Computed values

crystal & symmetry & system & theory & remark & result \\
\hline
H substituting for one Al atom in the top layer of Al/Rh-terminated RhAl(110) & - & H sitting off-center within the vacancy, E$_{f}$ of the vacancy included & rev-vdW-DF2 & - & Δz of H from the topmost clean-surface atoms (positive outward) 0.52 Å; deviation of the hydrogen atom from the regular lattice position 1.57 Å; H–Rh nearest-neighbour distance 1.77 Å; Bader net atomic charge Q(H) -0.16 e; maximum displacement of the host atoms 0.09 Å \\
single Pt adatom at an A step (with a square microfacet) of Hf(0001) & - & - & transition-state theory on PBEsol & the same calculation in r2SCAN+rVV10 missed its lab check on barriers & hop frequency per pathway for crossing the descending step at 25 °C 1.8e-11 s⁻¹; hop frequency per pathway for crossing the descending step at 100 °C 7.7e-07 s⁻¹; hop frequency per pathway for crossing the descending step at 250 °C 0.15 s⁻¹; hop frequency per pathway for crossing the descending step at 400 °C 130 s⁻¹ \\
bare Cu(100) substrate & - & ordered monolayer of the phosphonic acid C2H7O3P (R-PO(OH)2 → RPO3H* + ½ H2, R = ethyl) & r²SCAN+rVV10 on rev-vdW-DF2 geometries & not checked against measurements; a small difference, which magnifies errors; at one density or more, a proton has passed between the heads, so the equation gives their average form & reaction energy ΔE$_{r}$ per molecule inserted into the monolayer (from 4.51 to 5.26 molecules/nm², negative if downhill) -1.8 eV \\
β-Si3N4(0001) with 6.0 NH2 and 6.0 NH per nm², then modified (NH2 replaced by Br: 0.7 per nm²) & - & recoil ejection of SiBr from the surface, single trajectory, 64.16 eV kick to the whole SiBr group along the outward normal (3 Si-N surface bonds, Si 2.30 Å below the topmost atom), 1.50 nm² cell at 0 K, fragment taken as the kicked atoms with the ligands they carried, less any lost on the way & r²SCAN molecular dynamics & - & magnetic moment within the departing fragment's atomic spheres at 36.67 fs 0.02 μB; magnetic moment within the departing fragment's atomic spheres at 41.91 fs 0.01 μB; magnetic moment within the departing fragment's atomic spheres at 87.02 fs 0.57 μB; magnetic moment within the departing fragment's atomic spheres at 105.52 fs 0.58 μB \\
F$_{2}$ on the bare AlN(10-10) surface & - & coverage 1.08 per nm², reacted: split into 2 × F (on Al), 1 F-F bond opened & rev-vdW-DF2//r²SCAN+rVV10 & not checked against measurements & reactive chemisorption energy, gas-phase reference (negative = exothermic) -6.65 eV \\
reaction Ti(N(CH3)2)4* + H* → Ti(N(CH3)2)3* + HN(CH3)2* on Si/Ti-terminated Ti5Si3(0001) & - & - & RPBE//rev-vdW-DF2 & the program warned about an electronic state; an H atom lies under the surface at this top, so a lower path may exist; a much lower path may exist; only an estimate, as no saddle converged & activation barrier with respect to the separately adsorbed reactants 2.12 eV \\
atomic Cu adsorbed on Al-terminated θ-CuAl2(001) precovered with 5.5 Cu per nm² & - & slab area 1.46 × 10⁻¹⁴ cm² per cell & rev-vdW-DF2 & the surface itself rearranges; an adsorbed state may be short-lived; the layer has a lower arrangement that the search missed & shortest Cu-Al distance (adsorbate Cu, surface Al) 2.42 Å; shortest adsorbate-surface Cu-Cu bond length 2.44 Å \\
amorphous In-Zn mixed oxide with a molar In-to-Zn ratio of 2:1 & - & O atom (of a hydroxyl; neighbours In at 2.13 Å (which has 6 O), In at 2.16 Å (6 O); H at 0.992 Å; 0.99 Å from the defect) at interstitial H (charge +1; as a hydroxyl; nearest metals In at 2.6 Å, In at 2.7 Å, In at 3.0 Å, In at 3.1 Å and In at 3.1 Å), smeared by 1 eV, energy axis anchored to the peak position measured for ZnO & LAK with a full core hole on r²SCAN geometries & such values missed their lab check; a learned potential made the glass; includes a lasting rearrangement of the glass & photon energy at which the O K-edge absorption cross section first reaches 0.25 Mb 532.87 eV; O K-edge XAS centroid (528–548 eV) 539.38 eV; location of the 1st of 2 maxima in the O K-edge absorption cross-section 534.5 eV; O K-edge absorption peak energy (2nd of 2 peaks) 538.9 eV \\
amorphous SiO$_{2}$ with 4.1 F/nm² & - & ligand transfer F* + SOCl2 → Cl* + SOFCl, which hands Cl to a top Si atom (originally bonded to 3 O and 1 F), periodic surface cell, 1.45 nm² in area & r²SCAN+rVV10 & this method missed its lab check on barriers; one patch of a glass that a learned potential made; the surface is metastable, as it has a lower form & E$_{a}$ from the adsorbed state 2.30 eV; saddle-point energy relative to the separated reactants 1.82 eV; energy barrier of the back reaction from the adsorbed products 1.72 eV; largest cumulative energy rise from any state to a later one on the reaction and desorption pathway 2.30 eV \\
amorphous Ga-Zn mixed oxide with a molar Ga-to-Zn ratio of 2:1 & - & O atom (bonded to 1 Ga and 2 Zn; 2.82 Å from the defect) (the higher in coupling of 2 such) at an O vacancy holding two H (charge 0; as two H on metals; the missing O was bonded to 2 Ga and 1 Zn; nearest metals Ga at 2.0 Å, Zn at 2.0 Å, Ga at 2.3 Å, Ga at 3.2 Å and Ga at 3.2 Å) & LAK on r²SCAN geometries & such values missed their lab check; a learned potential made the glass & ¹⁷O quadrupolar coupling constant C_Q 5.10 MHz \\
rock salt GaN with Ca on 8.33% of the cation sites and Nb on 4.17% of the cation sites & - & stress-free, one quasi-random Ga42Ca4Nb2N48 cell & HSE06 on r²SCAN+rVV10 geometries & this method missed its lab check & theoretical band gap (counting any defect levels) 2.3 eV \\
TiC & Fm-3m & interstitial Cr & optB86b-vdW on r²SCAN geometries & not checked against measurements & dissolution energy of Cr, referenced to bulk Cr 6.59 eV \\
Cl on O's site in amorphous Ga-Zn oxide (Ga:Zn = 1:1) & - & mean over sites, Fermi level at the conduction band minimum, against ½Cl2 and ½O2 & r²SCAN & a learned potential made the glass; not checked against measurements; some of its traps are shallow in r2SCAN, and may ionise in a larger cell & E$_{f}$ (q = -1) 2.65 eV \\
amorphous In-Zn mixed oxide with a molar In-to-Zn ratio of 1:2 & - & O atom (bonded to 3 Zn; to 1 In and 3 Zn without the defect; 3.13 Å from the defect) at interstitial H (charge -1; as H on metal; nearest metals Zn at 1.6 Å, Zn at 1.7 Å, Zn at 3.2 Å, Zn at 3.2 Å and Zn at 3.2 Å) & LAK on r²SCAN geometries & such values missed their lab check; a learned potential made the glass; usually not the lowest form at this charge & ¹⁷O quadrupolar coupling constant C_Q 3.67 MHz \\
CH$_{2}$CHCHCH$_{2}$* → CH$_{2}$CHCHCH* + H* on Ir(100) & - & - & rev-vdW-DF2 & not checked against measurements & surface reaction energy ΔE, each adsorbate in its own cell -0.30 eV \\
MgO & Fm-3m & defect pair of a H interstitial and Ga replacing Mg, charge -2, atom: Ga with 1 H at 1.69 Å, 6 O at 2.32 to 2.46 Å and 7 Mg at 2.83 to 2.98 Å, part of the defect & r²SCAN ΔSCF & such values missed their lab check, which had only other elements & Ga 2p BE shift referenced to the gallium-on-magnesium defect with charge +1 -3.65 eV; initial-state term of ΔE$_{B}$(Ga 2p) (reference: Ga on the Mg site, defect charge +1) -3.06 eV; final-state contribution to the Ga 2p core-level shift relative to Ga on the Mg site in charge state +1 -0.59 eV \\
hydroxylated m-HfO$_{2}$(-111) surface (OH coverage: 2.3 nm⁻² terminal, 2.3 nm⁻² bridging) & - & band of the C-F stretch of CF bonded to C and two F (one mode per cell) at the reacting site after the step OH* + CF3COOH → O2CCF3* + H2O, computational cell 1.3 nm² in area & PBEsol & such values missed their lab check in r2SCAN+rVV10; the product may have lower forms & harmonic vibrational wavenumber ν̃ 1174 cm-1 \\
initially clean Pd(111) after adsorption of 1.3 F atoms per nm² & - & reaction 1/2 F2(g) → F(surface), periodic surface cell, 0.79 nm² in area & r²SCAN+rVV10 & this method missed its lab check; its electronic state is in doubt; r2SCAN+rVV10's magnetism here may be an artefact & integral reaction energy at this coverage, averaged from zero coverage -2.51 eV \\
aqueous conversion of [Al(C6H15NO3)(H2O)5]³⁺ (octahedral, singlet, ligand bound by 1 alcohol O, protonated at alcohol O ×2 and amine N) to [Al(C6H16NO3)(OH)(H2O)4]³⁺ (octahedral, singlet, ligand bound by 1 alcohol OH, protonated at alcohol O ×2, amine N and coordinated alcohol O) & - & balanced by liquid water; ligand, in any protonation state: triethanolamine & PBE0-D3(BJ)/SMD//B3LYP-D4 with no outer waters & not checked against measurements & ΔG° at 25 °C 6.6 kJ/mol \\
unpassivated Ge(100) p(2×2) surface with buckled dimers & - & reaction SiCl4 → SiCl3* + Cl* (dissociative adsorption), slab model with a 1.28 nm² lateral cell & transition-state theory on rev-vdW-DF2//r²SCAN+rVV10 & r2SCAN+rVV10 missed its lab check on barriers & base-10 logarithm of the rate constant (s⁻¹) at 300 °C, with the adsorbed state as the initial state 8.6; base-10 logarithm of the rate constant (s⁻¹) at 400 °C, with the adsorbed state as the initial state 9.1 \\
bare Ni(111) & - & ordered monolayer of the carboxylic acid C12H24O2 (R-COOH → RCOO* + ½ H2, R = undecyl), 4.81 molecules per nm², 1 per cell & r²SCAN+rVV10 on rev-vdW-DF2 geometries & this kind of calculation missed its lab check; such changes were mostly too negative & WF shift vs. uncoated substrate -1.34 eV \\
Co(CH$_{2}$CHCH$_{2}$)(CO)$_{3}$ + SiH$_{2}$I$_{2}$ → CoI(CO)$_{3}$ + SiH$_{2}$ICH$_{2}$CHCH$_{2}$ (gas-phase ligand exchange) & - & - & PW6B95-D3(BJ)//ωB97X-D3(BJ) & not checked against measurements; part of the path wasn't followed, so the barrier may be higher & enthalpy of activation at 298 K (singlet pathway, from separated reactants) 88.3 kJ/mol \\
CH$_{3}$OH* → CH$_{2}$OH* + H* on Mo(110) already carrying 10.7 × 10¹⁴ O adatoms/cm² & - & slab area 1.12 × 10⁻¹⁴ cm² per cell & harmonic transition-state theory on rev-vdW-DF2 & this method missed its lab check on clean surfaces' barriers; the layer has a lower arrangement that the search missed & log10 k$_{f}$(200 °C) in s⁻¹ 1.2; log10 k$_{f}$(300 °C) in s⁻¹ 3.1; log10 k$_{f}$(400 °C) in s⁻¹ 4.4 \\
bare (001) surface of C54-TiSi$_{2}$ & - & surface Ti atom (bonded to 7 Si, and to O of the adsorbate; 0.1 Å below the adsorbate-free surface's top heavy atom; one of 2 alike) beside reacted SO2 (split into 2 × O (on Si and Ti) and S (on Si and Ti)), coverage 0.64 × 10¹⁴ cm⁻² & PBEsol ΔSCF on r²SCAN+rVV10 geometries & its lab check passed, but had no case like this; the thin slab distorts; the surface is metastable, as it has a lower form; other products may be lower & Ti 2p3/2 binding energy shift relative to the substrate peak 0.47 eV \\